Simulation summary

At the RPBE//rev-vdW-DF2 level, the reaction Ru(C2H5)Cp(CO)2* → RuCp(CO)2* + C2H5* on Ru(0001) shows a forward barrier Ea,fwd, referenced to the adsorbed reactant of 0.65 eV and an Ea,app (from the gas-phase reactant) of 0.31 eV.

At the rev-vdW-DF2 level, the surface reaction SiH2I_ads → SiH2_ads + I_ads on single-crystal Mo(110) (remark: this method missed its lab check; the saddle is mainly another motion than the bond's breaking) shows a forward barrier Ea,fwd, referenced to the adsorbed reactant of 0.32 eV.

According to RPBE//rev-vdW-DF2, the surface reaction CHCOH_ads → CCOH_ads + H_ads on single-crystal Ir(211) has a forward barrier Ea,fwd, referenced to the adsorbed reactant of 0.57 eV and an Ea,app (from the gas-phase reactant) of -2.49 eV.

At the RPBE//rev-vdW-DF2 level, the reaction RhCl(CO)2* → RhCl(CO)* + CO* on Rh(111) precovered with 6.0 NH per nm² (1.01 nm² cell) (remark: the layer rearranges into a higher form than its reference, and a lower one may exist) shows a forward barrier Ea,fwd, referenced to the adsorbed reactant of 0.40 eV, an Ea,app (from the gas-phase reactant) of -1.08 eV and a change in transition-state energy from the clean surface, with both energies relative to the gas of 0.58 eV.